Computed values

compound & space group & system & theory & result \\
\hline
Ni$_2$AsSb & P$\bar{6}$m2, No. 187 & at 4 GPa & PBE & volumetric strain -3.034 % \\
CdNiSeTe & R3m & - & PET-OMat-S (machine-learned potential) & volume 25.7 Å^3/atom \\